First-principles data

crystal  space group  theory  formation energy [eV per atom]
SrPd9Ga3  C2/m  r²SCAN  -0.6
Sr-Pd-Au compound SrPdAu  Imma  r²SCAN  -0.7
nickel rhodium telluride Ni2RhTe2  P21/m  r²SCAN  -0.2
KLaHgSe3  Cmcm  r2SCAN+rVV10  -1.5
Ta-Rh-Ir compound Ta6RhIr  Pm-3  r²SCAN  -0.5
Hf-Nb-Ga compound HfNb2Ga2  P4/mbm  r²SCAN  -0.5
sodium thallium nitride NaTlN  C2/m  r²SCAN  -0.1
Li8Co5Fe3O16  P2/m  r2SCAN+U  -1.8
Mg-Co-Cu compound Mg2Co3Cu  R-3m  r²SCAN  0.0
barium silver germanide Ba3Ag2Ge4  C2/m  r²SCAN  -0.5
Na3Ba3Sb2As  P-62m  r2SCAN+rVV10  -1.1
Rb2SnCl2F2  I4/mmm  r2SCAN+rVV10  -2.3
Ca2NiB10  Pbam  r²SCAN  -0.5
rubidium iron tin bromide Rb2FeSnBr6  Immm  r2SCAN+U+rVV10  -1.3
Y3IrPdAgIn3  P-6  r²SCAN  -0.8
CuSn3As4  Pmn21  r2SCAN+rVV10  0.0